We ran r²SCAN+rVV10 on monoclinic PbInClF₂ (P2₁/m, No. 11) and found that its cell volume per atom is 22.9 Å³/atom.
When monoclinic La₂Ga₂Si (C2/m, No. 12) is calculated with DFT-r2SCAN, the La 5d PDOS at EF (states/eV/La atom) is 0.90, the La 4f PDOS at EF (states/eV/La atom) is 0.081, the Ga 4s PDOS at EF (states/eV/Ga atom) is 0.022, the Ga 4p PDOS at EF (states/eV/Ga atom) is 0.35 and the Si 3p PDOS at EF (states/eV/Si atom) is 0.12.
When Ce2Tc2Si2C (C2/m) is calculated with DFT-r2SCAN, the zz component of the C electric-field-gradient tensor in its principal axis system is -3.08 ×10²¹ V/m² and the quadrupole asymmetry parameter for carbon is 0.39.
We ran r²SCAN+U on triclinic Cu₂CoFe₃(PO₄)₆ (P1, No. 1) and found that its cell volume per atom is 12.0 Å³/atom.